Simulation summary

Within r2SCAN+rVV10, a free-standing (110) film of 4 cation layers cut from non-polar orthorhombic (Pbcn) Hf0.5Zr0.5O2 (indexed on a 5.0 × 5.7 × 5.2 Å cell, Hf and Zr in alternate planes, with 3 H2O taken up on each face per 39 Å² cell) (remark: the same calculation in HSE06 missed its lab check; it may have no barrier to the lower form; some molecules are loosely bound and turn easily; sensitive to the arrangement of H; only metastable; the k-mesh can miss a band edge) is found to have a depth of the bulk valence band maximum below the higher of the two surface vacuum levels of 7.44 eV and an ionisation energy from the bulk band edge (face with the lower vacuum level) of 6.88 eV.